First-principles data

| Compound | Symmetry | System | Functional | Result |
|---|---|---|---|---|
| ordered Hf₀.₂₅Zr₀.₇₅N | Cmmm, No. 65 | - | MACE-MPA-0 (machine-learned potential) | G_Hill 129.2 GPa; Young's modulus E in the Hill approximation 331.9 GPa; νH 0.284; longitudinal wave speed cL in a polycrystal 7.013 km s⁻¹; polycrystalline transverse sound velocity 3.849 km s⁻¹; Debye temperature from elastic constants 556.5 K |
| In₂Al₂N₃P | Pmm2, No. 25 | +1.5% uniaxial deformation along [100] | PET-OMAD-S (machine-learned potential) | cell volume per atom 14.9 Å^3/atom |
| Te | Pm3̄m, No. 221 | -2% uniaxial deformation along [110] | r2SCAN | mean density of states in a window of roughly ±0.2 eV centred on EF 0.557 states/eV per atom; average Fermi velocity 15.69 10⁵ m/s; stress along the uniaxial loading direction (positive for tension) -0.405 GPa |
| MgInAlO₄ | R3m, No. 160 | under 3 GPa | HSE06 | computed band-gap energy 4.19 eV |
| Sn₃Ge₂Si | Cm, No. 8 | - | PBEsol | E_f 0.07 eV per atom |
| ordered Hf₀.₅Zr₀.₅O₂ | P4̄m2, No. 115 | +6.75% [001]/[110] shear strain | PBEsol | average nearest-neighbor distance 2.059 Å; shortest O nearest-neighbour distance 2.053 Å; distance from O to its farthest first-shell neighbor 2.071 Å |
| In₂GaAlS₆ | P6̄m2, No. 187 | - | HSE06@PBE | computed band-gap energy 1.28 eV |
| TiNbO₄ | R3̄m, No. 166 | - | MACE-MPA-0 (machine-learned potential) | G_Hill 61.13 GPa; Young's modulus E in the Hill approximation 168.8 GPa; elastic stiffness constant C11 316.5 GPa; elastic stiffness constant C12 161.9 GPa; elastic stiffness constant C13 223.3 GPa; elastic stiffness constant C33 268.7 GPa |